V3O4 in I4132, element: Li; r2SCAN; largest strain induced by full lithium uptake: 0.60 %; theoretical specific capacity for lithium insertion: 91 mAh/g